Within DFT-PBEsol, a neutral vacancy on the Mo sublattice (site 4 of 4) in Mo15Nb (Pm-3m, no. 221) (32-atom cell) is found to have a mean density of states in a window of roughly ±0.4 eV centred on EF of 0.611 states/eV per atom.